Calculated properties

Task: estimate the r²SCAN+rVV10 result for the reaction Si-N + CH3OH → Si-OCH3 + H-N of one molecule with one Si-N bond in amorphous SiOCN with 11% H (modelled as Si40O40N18C10H14) (at one 1.75 Å bond picked for a low product, with the attacked Si bonded to 2 O and 2 N, and the leaving N to 3 Si at angles of 125° and 126° to the bond, with the molecule beside it, before it reacts) (remark: the glass is a bond-switching model).
Answer: leaving-group distance d(Si–N_lg) at the attacked Si 1.75 angstrom, interatomic distance from the attacked Si center to the O of the reacting molecule 3.51 angstrom, interatomic distance between the reacting molecule's O and the migrating H 0.97 angstrom and r(leaving N···transferred H) 2.98 angstrom